First-principles data

r2SCAN run on symmetric Σ5 [001] tilt grain boundary on the (310) plane of CsCl-type NiAl containing Zn in place of Ni, boundary loaded with 1.29 solute atoms per nm² finished: shortest Zn-Ni distance = 2.31 Å, shortest Zn-Al distance = 2.57 Å, expansion normal to the boundary, relative to the clean one = 0.03 Å